[r2SCAN] BaCu2Sb2 (space group P4/nmm, #129): α_sol (flat surface) = 50 %, plasmonic quality factor −ε_1/ε_2 at 555 nm = 0.00, optical reflectivity at a wavelength of 555 nm = 39 %, daylight transmittance at a film thickness of 10 nm = 34 %, absolute reflectance anisotropy between polarizations at 555 nm = 10 points, ratio of the two largest principal plasma energies (smaller/larger) = 1
[r2SCAN+rVV10] H7Mg2Rb3 (space group I4/mmm, #139): maximum Brillouin figure of merit n⁷p²/(ρv) = 86.0 10⁻⁹ m² s/kg, orientation-averaged dn/dp = 9.49 10⁻³ per GPa, largest stress-optical coefficient = 8.55 per TPa, maximum acousto-optic figure of merit M_2 for longitudinal waves = 2.51 10⁻¹⁵ s³/kg
[r2SCAN] La7Lu (space group Fm-3m, #225): enthalpy of formation = 0.02 eV atom⁻¹
[r2SCAN+rVV10, averaged at 300 K] ordered PdI0.5Cl1.5 (space group P1, #1): ⟨m_h*⟩ = 1.22 m_0
[r2SCAN+rVV10] Au2O12S3 (space group I4_1/a, #88): enthalpy of formation = -0.90 eV atom⁻¹
[r2SCAN+rVV10] F4InOTa (space group P-1, #2): atomic volume = 16.1 Å3/atom
[r2SCAN] AuSn2 (space group I4/mcm): magnetic moment = 0.00 Bohr magnetons per atom
[r2SCAN] CuMg3Na3Pb2 (space group P-62m, #189): enthalpy of formation = -0.07 eV atom⁻¹
[r2SCAN+rVV10] BiIMnTe2 (space group R3m, #160): magnetic moment = 0.00 Bohr magnetons per atom
[r2SCAN+rVV10] B2N2Na (space group Pmc2_1, #26): minimum plasma energy over polarizations = 0.94 eV, α_sol (flat surface) = 43 %, plasmonic quality factor −ε_1/ε_2 at 633 nm = 0.00, optical reflectivity at a wavelength of 633 nm = 66 %
[r2SCAN] BBe4Li7Si3 (space group P-43m, #215): ρ = 1.74 g/cm3, cohesive energy (E_coh) = 3.09 eV atom⁻¹, total density of states (TDOS) at E_F = 0.208 per eV per atom
[r2SCAN+rVV10] Ge3K2O7 (space group C2/c, #15): magnetic moment = 0.00 Bohr magnetons per atom
[a learned potential, on a structure that the potential relaxed and DFT didn't] RbHf2B3O9 (space group R-3c): MLIP-relaxed volume (no DFT relaxation) = 13.31 Å3/atom, energy of formation ΔE_f from a machine-learned interatomic potential at the geometry optimized with that potential rather than DFT = -3.096 eV atom⁻¹, machine-learned force field energy above the hull of competing phases (MLFF-optimised geometry, not optimised by DFT) = 92 meV atom⁻¹
[r2SCAN] Cl6Tl4Zn (space group R-3c, #167): magnetic moment = 0.00 Bohr magnetons per atom
[HSE06+D3] BiBr3 (space group C2/m): enthalpy of formation = -0.76 eV atom⁻¹; vs observed: BiBr3 (P21/c): formation enthalpy -276 kJ/mol (298 K)
[r2SCAN+rVV10] AlBCs2S4 (space group P2/c, #13): enthalpy of formation = -1.26 eV atom⁻¹